Simulation summary

Pb3Bi2Se6 (lead bismuth selenide) (R-3m, No. 166) by r2SCAN+rVV10 → average Bader volume per Pb atom 25.3 Å^3, average Bader volume per Bi atom 24.8 Å^3, average Bader volume per Se atom 32.1 Å^3
KRaP (Pnma) by r2SCAN+rVV10 → average Bader volume per K atom 24.8 Å^3, average Bader volume per Ra atom 39.6 Å^3, average Bader volume per P atom 53.2 Å^3
Sr2Zn4GaAl3 intermetallic (P-4m2, No. 115) by DFT (r2SCAN) → average Bader volume per Sr atom 19.1 Å^3, average Bader volume per Zn atom 23.3 Å^3, average Bader volume per Ga atom 22.0 Å^3, average Bader volume per Al atom 17.4 Å^3
LiTl3Zr2S6 (lithium thallium zirconium sulfide) (C2/m, No. 12) by DFT (r2SCAN) → average Bader volume per Li atom 4.0 Å^3, average Bader volume per Tl atom 27.8 Å^3, average Bader volume per Zr atom 12.6 Å^3, average Bader volume per S atom 28.2 Å^3
VMoTe4 (P-6m2) by r2SCAN+rVV10 → average Bader volume per V atom 11.5 Å^3, average Bader volume per Mo atom 16.3 Å^3, average Bader volume per Te atom 31.9 Å^3
Fe2CoSn3 intermetallic (Cmmm, No. 65) by DFT (r2SCAN) → average Bader volume per Fe atom 13.0 Å^3, average Bader volume per Co atom 13.6 Å^3, average Bader volume per Sn atom 23.3 Å^3
ScZr2Ga6 (P6/mmm) by DFT (r2SCAN) → average Bader volume per Sc atom 12.2 Å^3, average Bader volume per Zr atom 16.0 Å^3, average Bader volume per Ga atom 19.4 Å^3
Cs3La3HfS8 (R-3m) by r2SCAN+rVV10 → average Bader volume per Cs atom 37.3 Å^3, average Bader volume per La atom 21.6 Å^3, average Bader volume per Hf atom 12.8 Å^3, average Bader volume per S atom 34.0 Å^3
Sr3NiRhO6 (R-3c) by r2SCAN+U → average Bader volume per Sr atom 15.8 Å^3, average Bader volume per Ni atom 10.8 Å^3, average Bader volume per Rh atom 10.4 Å^3, average Bader volume per O atom 13.0 Å^3
C14H18Cl2N6O6 (P-1, No. 2) by r2SCAN+rVV10 → average Bader volume per C atom 7.3 Å^3, average Bader volume per H atom 5.0 Å^3, average Bader volume per O atom 15.1 Å^3, average Bader volume per N atom 15.3 Å^3, average Bader volume per Cl atom 30.1 Å^3
CePu2O4 (cerium plutonium oxide) (Fd-3m, No. 227) by r2SCAN+U → average Bader volume per Ce atom 24.6 Å^3, average Bader volume per Pu atom 19.2 Å^3, average Bader volume per O atom 15.8 Å^3
Rh3Pd (P4/mmm) by DFT (r2SCAN) → average Bader volume per Rh atom 13.9 Å^3, average Bader volume per Pd atom 14.4 Å^3
La11Au4Al9 intermetallic (Cmmm, No. 65) by DFT (r2SCAN) → average Bader volume per La atom 24.4 Å^3, average Bader volume per Au atom 29.1 Å^3, average Bader volume per Al atom 28.2 Å^3
In2 O16 P4 Sr3 (P21/c, No. 14) by DFT (r2SCAN) → average Bader volume per Sr atom 18.0 Å^3, average Bader volume per In atom 11.5 Å^3, average Bader volume per P atom 2.8 Å^3, average Bader volume per O atom 15.6 Å^3
Rb2SrCu3F12 (rubidium strontium copper fluoride) (C2/m, No. 12) by DFT (r2SCAN) → average Bader volume per Rb atom 27.1 Å^3, average Bader volume per Sr atom 16.5 Å^3, average Bader volume per Cu atom 7.4 Å^3, average Bader volume per F atom 14.5 Å^3
Zr3Pt (Cmcm) by DFT (r2SCAN) → average Bader volume per Zr atom 19.4 Å^3, average Bader volume per Pt atom 27.1 Å^3